Simulation summary

Crystal & Space group & Functional & Remark & ΔH_mix relative to Ti3Ni2Al (P4/mmm) and Ti3Ag2Al (P4/mmm) [meV per atom] \\
\hline
Ti6Ni3AgAl2 & I4mm & hybrid DFT (HSE06) & doubtful: it includes the strain energy of another functional's geometry & 65.94 \\